{"formula": "BaCu5ZnP2", "sg": "P4/mmm", "xc": "r2SCAN meta-GGA", "maximum phonon frequency ω_max at the Gamma point (no NAC) [1/cm]": 325, "frequency of the lowest-lying optical mode [1/cm]": 60, "ν(Ba) for oscillation in unison with its own images [1/cm]": 77}